Compound	Symmetry	System	Functional	Remark	Result
NiSi	Pnma	bound S–vacancy pair, with the vacancy on the Si site,, S coordination: 6 Ni + 2 Si	DFT-r2SCAN	-	minimum S-Ni distance 2.19 angstrom; minimum S-Si distance 2.76 angstrom; off-center displacement of S from the vacancy at the nearest ideal Si site 0.08 angstrom
a-InGaZnO$_{4}$ at a low density of 5.53 g/cm³	-	O atom (bonded to 1 In, 1 Ga and 1 Zn; 2.63 Å from the defect) at interstitial H (charge -1; as H on metal; nearest metals Ga at 1.5 Å, Ga at 2.5 Å, Zn at 2.8 Å, Ga at 3.3 Å and Ga at 3.4 Å)	DFT-r2SCAN	not checked against measurements; a learned potential made the glass; usually not the lowest form at this charge; includes a lasting rearrangement of the glass; without the cell's charged background, about 0.2 eV higher per unit of positive charge; with the core hole its sign may differ	initial-state ΔBE(O 1s) vs. the O mean in the defect-free film -0.34 eV; initial-state O 1s core-level binding energy shift relative to the same atom in the defect-free structure 0.05 eV
Cl_O defect in a-In-Ga-O (In/Ga = 1/1)	-	parent site O, CN = 3: Ga 1.83 Å, In 2.11 Å, In 2.16 Å, Fermi level: CBM, references: ½Cl$_{2}$, ½O$_{2}$	HSE06 (relaxed in HSE06)	a learned potential made the glass; not checked against measurements; one site in one model	formation energy in charge state +1 2.02 eV; formation energy in charge state -1 3.78 eV
a (100) superlattice of rutile TiO2 and SnO2	-	1 and 1 cation planes in turn, stress-free, space group Cmm2, the ideal rutile cell's axes, single domain at 0 K and fixed strain	DFT (LDA)	the same calculation in r2SCAN+rVV10 missed its lab check; the cell is polar, so this may be a frozen ferroelectric's response; undoped rutile TiO2 comes out much too soft	smallest eigenvalue of the static dielectric tensor 19.0; middle eigenvalue of ε$_{static}$ 25.2; max. principal static k-value 86.0
Bi at the coincidence interface of Cu(111) with bcc Ta(110)	-	one solute atom per 0.78 nm², matched at 14:10 surface cells, rotated by 10.2°, Ta strained by 3.1% and -2.7%	DFT-r2SCAN	not checked against measurements; an idealized interface, with no sites tried inside the Ta	E$_{seg}$,min (from a bulk Cu substitutional site, negative if bound) -0.64 eV
a-InGaZnO (In:Ga:Zn = 2:1:3)	-	In atom (bonded to 6 O; 3.92 Å from the defect) at interstitial H (charge -1; as H on metal; nearest metals Zn at 1.6 Å, Zn at 1.9 Å, Zn at 2.1 Å, Zn at 2.3 Å and Zn at 3.0 Å)	DFT-r2SCAN	such values missed their lab check, which had only other elements; a learned potential made the glass; usually not the lowest form at this charge	¹¹⁵In C_Q -128 MHz; quadrupole asymmetry parameter η 0.22
an isolated pair of neutral B and Nb atoms	-	lowest electronic state found, relative to the separate atoms	scalar-relativistic PBE0	not checked against measurements	energy relative to the separated atoms at R = 1.5 Å -0.471 eV; energy relative to the separated atoms at R = 1.6 Å -1.575 eV
Si(100)-2×1 surface saturated with H–Si–Si–OH dimers, all oriented the same way within a row	-	B atom (in BCl2; bonded to 2 Cl, and to O of the surface) of reacted BCl3 (split into BCl2HO (with OH from the slab, with no bond to the surface) and Cl (on Si)), adsorbed at an areal density of 0.85/nm²	r²SCAN ΔSCF on r²SCAN+rVV10 geometries	not checked against measurements; other products may be lower	B 1s XPS peak shift in binding energy, referenced to B with 3 bonded Cl neighbours in BCl$_{3}$ vapour -2.49 eV; B 1s initial-state shift vs. B bound to 3 Cl in BCl$_{3}$(g) -1.67 eV; core-hole screening part of the B 1s CLS relative to B coordinated to 3 Cl in an isolated BCl$_{3}$ molecule -0.82 eV
polar orthorhombic Hf$_{0.5}$Zr$_{0.5}$O$_{2}$ (space group Pca2_1) with 6.25% of the cations replaced by Y and 6.25% by Ta	-	fully relaxed, single Hf$_{14}$Zr$_{14}$Y$_{2}$Ta$_{2}$O$_{64}$ SQS	r²SCAN+rVV10	-	one third of the trace of the static dielectric tensor at fixed strain 23.4; static relative permittivity ε$_{r}$ along the long axis a at constant strain 20.5; clamped static relative permittivity along b 25.6; low-frequency dielectric constant along [001], the polar axis, at constant strain 24.2
alpha-quartz SiO$_{2}$	-	Al on the Si site adjacent to Al on the Si site (Al$_{Si}$–Al$_{Si}$), charge -1, spin 1/2, about C1 symmetry, nucleus: Si with 4 O at 1.58 to 1.63 Å, 3.59 Å from the atom with the most spin	DFT-HSE06	the isotropic part lacks core polarization	²⁹Si A-tensor principal component of least magnitude 1.37 MHz; intermediate-magnitude principal value of the ²⁹Si hyperfine tensor 2.45 MHz; ²⁹Si principal hyperfine coupling constant of largest magnitude 2.62 MHz
interstitial H near the interface of Al2O3 on 4H-SiC(0001)	-	3.7 Å into the amorphous Al2O3 from interface 1, the Si face, (0001), of 4H-SiC against Al2O3, bonded to 1 O at charge +1, bonded to 2 Al at charge -1	DFT-HSE06	one site in one model; a metastable level; its depth differs with its charge; this method missed its lab check	thermodynamic transition level ε(0/-1) relative to the 4H-SiC valence band maximum 0.45 eV; 0/-1 transition level below the CBM of 4H-SiC 2.69 eV; ε(0/-1) − E$_{VBM}$, a-Al$_{2}$O$_{3}$ 2.40 eV; thermodynamic transition level (0/-1), energy below the conduction band minimum of amorphous Al$_{2}$O$_{3}$ 3.04 eV
the gas-phase dissociation ZrHCl3⁻ → ZrCl3 + H⁻	-	-	ωB97M-V//ωB97X-D3(BJ)	not checked against measurements	reaction energy for dissociation at 0 K 3.68 eV